Calculated properties

Al2O3 [R3m, no. 160], (11-20) slab, 9.1 Å film by GGA-PBEsol → γ_surf 1.62 J m⁻² [experiment: Al2O3 (phase not stated): mean surface energy 0.905 J/m² (face)]
HfZrNi2Sn2 [R3m, no. 160], (11-20) slab, 8.7 Å film by GGA-PBE → γ_surf 1.85 J m⁻²
Cu2Al5 [P-1], (010) surface, 11.3 Å film by DFT-LDA → γ_surf 1.18 J m⁻²
Tl2As2TiS6 [P-3, no. 147], (10-10) slab, 5.7 Å film by GGA-PBE → γ_surf 0.23 J m⁻²
FeCo2 [I4/mmm, no. 139], (001) slab, 10.6 Å film by GGA-PBEsol → γ_surf 3.10 J m⁻²
InAl2PAs2 [I-4m2, no. 119], (100) slab, 10.1 Å film by revTPSS (remark: doubtful: it includes the strain energy of another functional's geometry) → γ_surf 0.68 J m⁻²
cristobalite SiO2 [P41212, no. 92], (101) slab, 8.0 Å film by BKS (force field) → γ_surf 1.75 J m⁻² [experiment: SiO2 (amorphous): mean surface energy 0.259 J/m² (296 K, heat of solution)]
PtZnAl4 [I422, no. 97], (100) slab, 9.2 Å film by GGA-PBE (remark: doubtful: it includes the strain energy of another functional's geometry) → γ_surf 1.08 J m⁻²
L12 Fe3Ni, (111) slab, 4.0 Å film by DFT-LDA (remark: doubtful: it includes the strain energy of another functional's geometry) → γ_surf 2.91 J m⁻²
PtNiSi2 [Pmn21, no. 31], (100) slab, 7.0 Å film by DFT-LDA → γ_surf 1.96 J m⁻²
Cu2Sb-type MnAlGe [P4/nmm, no. 129], (100) slab, 5.8 Å film by vdW-DF2 (remark: doubtful: it includes the strain energy of another functional's geometry) → γ_surf 1.00 J m⁻²
wurtzite ZnSe, (10-10) slab, 10.5 Å film by GGA-PBE → γ_surf 0.28 J m⁻² [experiment: ZnSe (F-43m): surface energy 0.6 J/m² ((110) face, fracture energy, fracture experiments)]
rocksalt ScP [Fm-3m, no. 225], (001) slab, 10.6 Å film by GGA-PBE → γ_surf 0.75 J m⁻²
ScVC2 [R-3m, no. 166], (11-20) slab, 6.1 Å film by PET-MAD-S 1.6 (machine-learned potential) → γ_surf 2.54 J m⁻²
moncheite (PtTe2), (10-10) slab, 14.0 Å film by GGA-PBEsol → γ_surf 0.71 J m⁻²
hexagonal GeO2, (0001) slab, 5.7 Å film by GGA-PBEsol → γ_surf 1.73 J m⁻²
Mg3STe2 [P3m1, no. 156], (11-20) slab, 8.7 Å film by SevenNet-l3i5 (machine-learned potential) → γ_surf 0.27 J m⁻²
Li3Ga2 [R-3m], (0001) surface, 18.4 Å film by GGA-PBE → γ_surf 1.63 J m⁻²
Ag2NiSn [P4/nmm, no. 129], (100) slab, 8.3 Å film by PET-OMat-S (machine-learned potential) → γ_surf 0.83 J m⁻²
CoNiSi2 [P4/mmm, no. 123], (110) slab, 9.8 Å film by SevenNet-0 (machine-learned potential) → γ_surf 0.42 J m⁻²
Si2CN4 [Aea2, no. 41], (100) slab, 8.3 Å film by GGA-PBEsol → γ_surf 1.30 J m⁻²
AlNbO4 [Cmmm], (010) surface, 9.7 Å film by GGA-PBE → γ_surf 0.50 J m⁻²
D023 ZrAl3 [I4/mmm], (100) surface, 6.0 Å film by SevenNet-l3i5 (machine-learned potential) → γ_surf 1.52 J m⁻²
TaNb3N4 [P-6m2], (11-20) surface, 4.4 Å film by SevenNet-0 (machine-learned potential) → γ_surf 1.56 J m⁻²